Compound, Symmetry, Case, Functional, Remark, Result, experiment
Ti4FeB7, Pmm2, -, r2SCAN, the magnetic order is undecided, net moment 0.0 μB/atom, -
KNiF4, No. 148, -, r2SCAN+U, -, density 3.49 g/cm³; energy above competing phases 83 meV/atom, -
paramontroseite vanadium dioxide, -, -, PBE, -, density 4.21 g/cm³; energy above competing phases 44 meV/atom; cohesive energy 6.18 eV/atom; states at Fermi level 0.52 per eV per atom, "density 4 g/cm³ (paramontroseite, orthorhombic); VO2 (P21/c): cohesive energy 5.96 eV per atom (heats of formation)"
Mg4ZnPbBi2, No. 160, -, r2SCAN, -, density 6.15 g/cm³; energy above competing phases 80 meV/atom; cohesive energy 2.13 eV/atom; states at Fermi level 0.04 per eV per atom, -
rubidium dichloroiodide, No. 166, -, r2SCAN+rVV10, -, volume 32 Å³/atom, -
PdZrF6, No. 148, -, PBE, -, energy of formation -2.7 eV/atom, -
TlCaI3, No. 63, -, DD-RSH-CAM with spin-orbit coupling, -, theoretical excess of the least direct gap over the band gap by DD-RSH-CAM 0.08 eV, -
Zr2CCl2, No. 164, -, r2SCAN+rVV10, -, energy of formation -1.8 eV/atom, -
Rb2PdF5, No. 123, -, r2SCAN, -, volume 19 Å³/atom, -
LaVN3, No. 221, -, PBE, -, net moment 0.0 μB/atom, -
La6Si3Te14, No. 143, -, HSE06, -, theoretical least direct gap 1.50 eV, -
Ba3Mn4Pb2Bi2, No. 139, -, r2SCAN, -, energy of formation -0.5 eV/atom, -
inverse spinel NiFe2O4, Imma, "double counting: following, kelvin: 600", PBEsol+DMFT at 600 K, -, "magnetic ions' share of the states at the poorer edge of the gap by DMFT, taken as 0 if there is no gap or a wide band sets it 39 %", -
PtSc2TcO6, Cmmm, -, r2SCAN, -, energy of formation -2.2 eV/atom, -
manganese, No. 63, -, r2SCAN, -, density 6.21 g/cm³; cohesive energy 3.23 eV/atom; states at Fermi level 0.723 per eV per atom, "Mn (I-43m): density 7.39 g/cm³ (298 K), cohesive energy 281 kJ/mol (atomisation enthalpy)"
SrBi2O6, No. 162, -, r2SCANh, -, theoretical least direct gap 2.86 eV; theoretical band gap with spin-orbit coupling 2.70 eV; density 7.01 g/cm³; energy above competing phases 27 meV/atom, band gap 1.93 eV (PbSb2O6 type)